Simulation summary

Ti2IrRh5 (space group I4/mmm); WC (remark: doubtful: it includes the strain energy of another functional's geometry); enthalpy of mixing ΔH_mix from the Pm-3m end members TiIr3 and TiRh3 -2.387 meV/atom
TiIrRh2 (space group P4/mmm); MS2 (remark: doubtful: it includes the strain energy of another functional's geometry); enthalpy of mixing ΔH_mix from the Pm-3m end members TiIr3 and TiRh3 -5.052 meV/atom